Calculated properties

Cl at the Σ11 (113)[1-10] symmetric tilt grain boundary in fcc Rh (substituting for Rh, 8.35 solute atoms per nm²) was studied in PBEsol + Landauer transport (remark: the same calculation in r2SCAN missed its lab check on pure metals' clean boundaries), where its segregation-induced change in GB specific resistance equals 0.35 fΩ m², its area-specific resistance equals 0.551 fΩ m², its average reflection probability R equals 56.4 % and its Landauer conductance per unit cross-sectional area equals 1.023 ×10¹⁵ S/m². fcc Cu(100) surface covered by a thin Al layer quenched from the melt (26 atoms/nm² layer, averaged over 2 samples, 102 Å² surface cell) was studied in LAK + Boltzmann transport (remark: the same calculation in r2SCAN missed its lab check; a learned potential made the layer; so thin a layer can crystallize, which makes the result depend on the cell), where its degree of diffuse electron scattering, 1 - p (0 when purely specular) equals 0.399 and its (ρ<sub>film</sub> − ρ<sub>0</sub>)·t/2 for a thick film with two identical surfaces equals 4.55 μΩ cm nm. Within rev-vdW-DF2, zirconium tetraiodide (ZrI<sub>4</sub>) [No. 15] (remark: not checked against measurements; has imaginary modes) is found to have a ΔH<sub>f</sub> (from solid Zr and I₂ gas) of -1.25 eV/atom. An In atom (bonded to 5 O; 2.71 Å from the defect) at an O vacancy (charge +2; the missing O was bonded to 1 In and 2 Ga; nearest metals Ga at 1.8 Å, Ga at 2.2 Å, In at 2.7 Å, Ga at 3.5 Å and Ga at 3.5 Å) in amorphous indium gallium oxide with an atomic In:Ga ratio of 1:2 was studied in LAK on r2SCAN geometries (remark: such values missed their lab check, which had only other elements; a learned potential made the glass; includes a lasting rearrangement of the glass), where its C_Q (e²qQ/h) of ¹¹⁵In equals 343 MHz. the F⁻ + SbO⁺ ion-pair channel of gas-phase SbOF under electron impact was studied in ωB97M-V//ωB97X-D3(BJ) (remark: not checked against measurements), where its minimum energy thermochemically required for the reaction at 0 K equals 9.45 eV. Within ωB97X-D3(BJ), gaseous Co(iPr-amd)⁺ (quartet, cation of: (N,N'-diisopropylacetamidinato)cobalt) is found to have a smallest cobalt–nitrogen internuclear separation (central atom to ligand) of 1.899 Å, a longest Co(center)–N(ligand) distance of 1.905 Å and an angle between two Co–N bonds of 71 °. Within r2SCAN with semicore states, an O atom (bonded to 3 In at 2.06 to 2.17 Å) in amorphous In-Ga-Zn oxide (In:Ga:Zn = 4:1:1) (defect-free, quenched sample 2) (remark: such values missed their lab check; a learned potential made the glass) is found to have a NQCC C_Q for ¹⁷O of 4.82 MHz. The reaction Ru(tmm)(CO)3 → Ru(tmm)(CO)2* + CO* (Ru(tmm)(CO)3 = tricarbonyl(trimethylenemethane)ruthenium) at a full inhibitor layer of ethanethiol (bound by EtSH → C2H5S* + ½ H2; 6.3 per nm²), less one molecule per cell, on bare Ru(0001) (1.57 nm² cell, gas at 10 Pa) was studied in transition-state theory on r2SCAN+rVV10 (remark: not checked against measurements; a spectator ligand has slipped on or left its metal; from a constrained structure, not a true saddle; the inhibitors move aside, over an unknown barrier; the top may be a constrained point on the way into the layer; with estimated vibrations), where its log10 k<sub>r</sub> (reverse reaction, k<sub>r</sub> in s⁻¹) at 250 °C equals 2.1. Within ωB97M-V/SMD//B3LYP-D4, the third transition state in the aqueous cleavage of the Ge-Ge bond of Ge(OGeH3)3-GeH3 (a cluster model of germanium under its native oxide) by water (3 further explicit waters, in pure water, associative path; at this point: 2 H transfers) is found to have an intrinsic atomic orbital partial charge on the central germanium atom of 1.71 e and an IAO partial charge of the leaving germanium atom of -0.12 e. Hf<sub>6</sub>PtAl<sub>2</sub> [No. 189] (relaxed using the r2SCAN functional) was studied in r2SCAN + Boltzmann transport with a constant mean free path (remark: not checked against measurements), where its orbital MR (B ⊥ I, Bλ = 100 T nm, three-axis average) equals 1.1 %, its orbital MR (B ⊥ I, Bλ = 1000 T nm, three-axis average) equals 34 %, its longitudinal orbital magnetoresistance Δρ/ρ at Bℓ = 100 T nm, averaged over three axes equals 0.70 % and its longitudinal orbital magnetoresistance Δρ/ρ at Bℓ = 1000 T nm, averaged over three axes equals 18 %. Within r2SCAN+rVV10, the reaction Si-CH3 + H2 → Si-H + CH4 of one molecule with one Si-CH3 bond in hydrogenated amorphous silicon carbide (SiC:H) with 42% H (modelled as Si40C44H60) (at one 1.89 Å bond picked for a low transition state, with the attacked Si bonded to 3 C and 1 Si, and the leaving C to 3 H and 1 Si at angles of 107°, 107° and 119° to the bond) (remark: this method missed its lab check on reaction energies; the glass is a bond-switching model) is found to have a Δ<sub>r</sub>G at 25 °C and gas partial pressures of 1 bar each, with the by-product released as a gas of -0.35 eV, a Δ<sub>r</sub>G at 400 °C and gas partial pressures of 1 bar each, with the by-product released as a gas of -0.42 eV and a Δ<sub>r</sub>G at 900 °C and gas partial pressures of 1 bar each, with the by-product released as a gas of -0.46 eV. A Ga atom (neighbours O at 1.83, 1.85 and 1.92 Å; H at 1.61 Å; nearest metal In at 2.90 Å; 1.61 Å from the defect) at interstitial H (charge -1; as H on metal; nearest metals Ga at 1.6 Å, In at 2.2 Å, Zn at 3.5 Å, Zn at 3.8 Å and In at 4.0 Å) in a-InGaZnO<sub>4</sub> at a low density of 4.75 g/cm³ was studied in r2SCAN meta-GGA (remark: not checked against measurements; a learned potential made the glass; usually not the lowest form at this charge; without the cell's charged background, about 0.2 eV higher per unit of positive charge; with the core hole its sign may differ), where its initial-state contribution to the Ga 1s binding energy shift from the average over Ga atoms in the defect-free film equals 0.12 eV and its Ga 1s BE shift (initial state only, same atom, defective minus pristine) equals -0.23 eV. Within r2SCAN+rVV10, Mg-doped tetragonal (P42/nmc) HfO<sub>2</sub> with Mg on 3.12% of cation sites and compensating vacancies on 1.56% of O sites (in-plane cell vectors of the polar phase's (001) plane scaled by +1% biaxial strain, own orientation of lowest energy, one special quasi-random Hf<sub>31</sub>MgO<sub>63</sub> cell) (remark: the tetragonal cell is distorted, and is tetragonal only on average) is found to have a mean Born charge of magnesium of 2.25 e, a mean Born charge of hafnium of 5.16 e and a mean Born charge of oxygen of -2.58 e. Within r2SCAN meta-GGA, an O atom (bonded to 2 In and 1 Zn at 1.97 to 2.12 Å) in amorphous In-Ga-Zn oxide (In:Ga:Zn = 2:1:1) (defect-free, quenched sample 1) (remark: such values missed their lab check; a learned potential made the glass) is found to have a NQCC C_Q for ¹⁷O of 5.93 MHz and an electric-field-gradient (EFG) asymmetry η of 0.15. an adsorbate layer of CH<sub>3</sub>O on Al<sub>3</sub>Ti(110) with Al termination (surface cell area 1.4 nm²) was studied in optB88-vdW//rev-vdW-DF2 (remark: not checked against measurements), where its mean formation energy per adsorbate at 0.7 per nm², referenced to CH<sub>4</sub>(g), H<sub>2</sub>O(g) and H<sub>2</sub>(g) equals -0.40 eV, its mean formation energy per adsorbate at 2.9 per nm², referenced to CH<sub>4</sub>(g), H<sub>2</sub>O(g) and H<sub>2</sub>(g) equals -0.49 eV, its mean formation energy per adsorbate at 4.3 per nm², referenced to CH<sub>4</sub>(g), H<sub>2</sub>O(g) and H<sub>2</sub>(g) equals -0.45 eV, its mean formation energy per adsorbate at 5.7 per nm², referenced to CH<sub>4</sub>(g), H<sub>2</sub>O(g) and H<sub>2</sub>(g) equals -0.40 eV and its mean formation energy per adsorbate at 7.1 per nm², referenced to CH<sub>4</sub>(g), H<sub>2</sub>O(g) and H<sub>2</sub>(g) equals -0.38 eV. Within ωB97M-V//r2SCAN+rVV10, the reaction Hf(NEtMe)4 → Hf(NEtMe)3* + NEtMe* (Hf(NEtMe)4 = tetrakis(ethylmethylamido)hafnium) on amorphous Ta<sub>2</sub>O<sub>5</sub> surface bearing 4.7 OH groups per nm² (1.27 nm² supercell) (remark: r2SCAN+rVV10 missed its lab check on barriers; crowded by its periodic images; one patch of a glass that a learned potential made; other bonds change too; the slab has a lower form) is found to have a ΔE‡ (from the adsorbed state) of 0.75 eV. Within r2SCAN+rVV10//rev-vdW-DF2, I loss from TiI₄* to give TiI₃* and I* on Si-terminated C49-TiSi₂(021) (a axis shortest, b axis longest) (remark: the same calculation in rev-vdW-DF2 missed its lab check; the surface itself rearranges; the saddle has no imaginary mode on a rigid slab; it probably has a faster way to split) is found to have an E<sub>a</sub> from the adsorbed reactant of 0.08 eV. Within B3LYP-D4/C-PCM, the fifth transition state in the aqueous cleavage of the Si-N bond of Si(NH2)2F-NHSiH3 (a cluster model of silicon nitride) by F⁻ (6 further explicit waters, etchant at 1 mol/L, associative path; at this point: Si-F forms and H transfer) is found to have a length of the Si–N bond to the leaving group of 1.740 Å, a modulus of the imaginary frequency ω<sub>i</sub> of 56 1/cm, a Si-F distance (forming bond) of 2.603 Å and an angle of the bond being formed to the leaving-group bond of 172 °. Within r2SCAN meta-GGA, the γ-line for a rigid shift of 1/2[1-10] on the (110) plane of tantalum carbide (TaC) [No. 225] (remark: not checked against measurements) is found to have an unstable stacking-fault energy, relaxed only along the normal of 1594 mJ/m², a fractional slip displacement at the energy maximum, relaxed only along the plane normal of 0.5 and a τ<sub>max</sub> (relaxed only along the normal) of 25.85 GPa. Within r2SCAN + one-dimensional multiphonon theory with HSE06 coupling, the N vacancy next to a Ge atom occupying a Si lattice site in beta-silicon nitride (3-coordinate N site, mean N–Si bond length 1.73 Å, spin-only moments 1 μB (charge 0) and 0 μB (charge -1), charge -1 in a higher-lying local minimum) (remark: depends on where the coupling is taken; such values missed their lab check badly, and real capture can be far faster) is found to have a direct non-radiative multiphonon capture cross-section for electrons at 300 K, defect initially in charge state 0 of 1.8e-20 cm². Within HSE06-D3//r2SCAN+rVV10, NH<sub>3</sub> on fluorinated α-Al<sub>2</sub>O<sub>3</sub>(0001) with 15.3 bridging F/nm² (undissociated, 0.73 molecules/nm²) (remark: not checked against measurements) is found to have an E<sub>ad</sub> (negative values indicate attraction to the surface) of -0.18 eV. Within HSE06 hybrid DFT, Sr<sub>3</sub>In<sub>11</sub> [No. 71] (structure optimized with r2SCAN, axes chosen so that c > b > a) is found to have a G/A (ballistic) across (001) of 0.354 ×10¹⁵ S/m², a G/A (ballistic) across (100) of 0.384 ×10¹⁵ S/m², a G/A (ballistic) across (010) of 0.315 ×10¹⁵ S/m², a G/A (ballistic) across (110) of 0.378 ×10¹⁵ S/m², a G/A (ballistic) across (101) of 0.380 ×10¹⁵ S/m² and a G/A (ballistic) across (011) of 0.344 ×10¹⁵ S/m². Within HSE06 hybrid DFT, interstitial H near the interface of amorphous HfO2 on amorphous SiO2 (0.7 Å into the amorphous SiO2 from interface 2, bonded to 1 O at charge +1, bonded to 1 Hf at charge -1) (remark: one site in one model; a metastable level; the H stays a proton, with its electrons on the stack's own atoms; its depth differs with its charge; this method missed its lab check; includes rebonding) is found to have an energy of the vertical -1 → 0 charge transition level measured from the valence band edge of amorphous HfO<sub>2</sub> of 0.44 eV, a Franck-Condon shift in the final state of the -1 → 0 charge transition of 1.89 eV and a mass-weighted displacement ΔQ between charge states 0 and -1 of 11.6 amu^½ Å. An O atom (bonded to 3 Ga; 3.91 Å from the defect) at an O vacancy (charge +2; the missing O was bonded to 4 Ga; nearest metals Ga at 2.1 Å, Ga at 2.2 Å, Ga at 2.3 Å, Ga at 2.4 Å and Ga at 3.3 Å) in amorphous Ga<sub>2</sub>O<sub>3</sub> (a-Ga<sub>2</sub>O<sub>3</sub>) was studied in LAK on r2SCAN geometries (remark: such values missed their lab check; a learned potential made the glass), where its NQCC C_Q for ¹⁷O equals 5.46 MHz.